DFT results

[LDA] PbCdSe2 (P3m1), neutral Se vacancy (site 2 of 4), 32-atom cell, from the pure elements: formation enthalpy = 2.19 eV
[PET-OMat-S+D3(BJ) (machine-learned potential)] As₄I₃P₃ (Cm): formation enthalpy = -0.06 eV atom⁻¹